Computed values

## SrMgHfZrSb4 (P-1)
PET-OMat-S (machine-learned potential) results
formation energy: -0.53 eV per atom

## HfLi2Au2Hg (Cm)
BEEF-vdW results
formation energy: -0.28 eV per atom

## Al7P4Sb3 (R3)
PET-MAD-S 1.6 (machine-learned potential) results
formation energy: -0.48 eV per atom

## CsPbAs (R3m)
r2SCAN+rVV10 results
formation energy: -0.49 eV per atom

## K4Ta3BiO12 (Im-3m)
DFT (r2SCAN) results
formation energy: -2.52 eV per atom

## Rb2Na2Pb4SbAs3 (Cm)
hybrid DFT (HSE06) results
formation energy: -0.33 eV per atom

## BaAsF (C2/m)
r2SCAN+rVV10 results
formation energy: -2.51 eV per atom

## Hf3Zr2Ti2N7 (C2/m)
DFT (LDA) results
remark: doubtful: it includes the strain energy of another functional's geometry
formation energy: -2.15 eV per atom

## Co3AuSn2 (P-3m1)
DFT (LDA) results
remark: doubtful: it includes the strain energy of another functional's geometry
formation energy: 0.09 eV per atom

## Pd9ZnBi2 (P4/mmm)
r2SCAN+D3(BJ)+SOC results
remark: doubtful: it includes the strain energy of another functional's geometry
formation energy: -0.27 eV per atom

## MnPtSe2S2 (P2/m)
DFT (LDA) results
remark: not the ground state; doubtful: it includes the strain energy of another functional's geometry
formation energy: -0.41 eV per atom

## GaP (R-3m)
PBEsol+D3 results
remark: doubtful: it includes the strain energy of another functional's geometry
formation energy: -0.29 eV per atom
experiment: GaP (zincblende, F-43m): formation enthalpy -100.4 kJ/mol (298.15 K)